1. clean Cu(111), reaction MoCl5 → MoCl4* + Cl* at a full inhibitor layer of ethanol (bound by EtOH → C2H5O* + ½ H2; 4.7 per nm²), 1.48 nm² supercell: r2SCAN+rVV10 (remark: an unconfirmed saddle; the inhibitors move aside, over an unknown barrier) Bader charge of the reacting Cu atom at the transition state 0.14 e, Bader charge of the reacting Mo atom at the transition state 1.47 e, Bader charge of the reacting Cl atom at the transition state -0.58 e
2. Cu2O(100) surface bearing 5.6 bridging OH groups per nm², representing the native oxide of copper, reaction TiCl4 → TiCl3* + Cl* (with one of the surface's OH pulled off it and onto the Ti, so that the unit has no bond to the surface), 1.43 nm² supercell: r2SCAN+rVV10 Bader charge of the reacting Cu atom at the transition state 0.50 e, Bader charge of the reacting O atom at the transition state -1.19 e, Bader charge of the reacting Ti atom at the transition state 2.11 e, Bader charge of the reacting Cl atom at the transition state -0.61 e